First-principles data

ZrVO4F in C2/m by PBEsol -> energy of formation -3.02 eV per atom
LaCoIn5 in P4/mmm, neutral In-on-Co antisite, 28-atom cell by OFR2 -> density of states within about 0.4 eV of the Fermi level 0.481 states/eV per atom
In₇AlP₄As₄ in Pm, monoclinic, neutral In vacancy (site 7 of 7), 32-atom supercell by r2SCAN (remark: doubtful: the moment doesn't fit the electron count, so bands are partly filled on this k-mesh) -> net spin moment of the cell 1.556 μB, largest spin moment on one atom 0.349 μB
Ta₃NbN₄O₄ in C2, monoclinic by PBEsol -> longitudinal speed of sound in a polycrystal 6.138 km/s, transverse speed of sound in a polycrystal 2.937 km/s, elastic Debye temperature 417.8 K
CuGe2P3 in Imm2, (010) surface, 11.3 Å film by r2SCAN+rVV10 -> work function 4.97 eV
MgZn₃Si₄N₈ in C2, monoclinic by PBEsol (remark: doubtful: it relaxed to a cell whose proportions differ from the given one's by over 8%) -> mean electron mass 0.38 electron masses
zirconium molybdenum oxide ZrMo₂O₈ in C2/m, monoclinic, Hf-on-Zr substitution, sublattice concentration 1/4 by HSE06 (remark: doubtful: the cells may differ in a second way, such as a distortion that only some of them made, so their differences needn't come from the stated change) -> theoretical widest gap near the Fermi level 4.648 eV, theoretical gap between filled and empty levels 4.648 eV
intermetallic Mg₁₄ZnGa in P6̄m2, hexagonal, neutral Mg vacancy (next to 12 Mg), 48-atom supercell by r2SCAN (remark: doubtful) -> density of states within about 0.4 eV of the Fermi level 0.335 states/eV per atom